## gas-phase oxidative addition Mo(EtCp)2 + CH3CH2I → Mo(C2H5)(EtCp)2I
ωB97X-D3(BJ) results
Hirshfeld charge on the Mo in the product: 0.45 e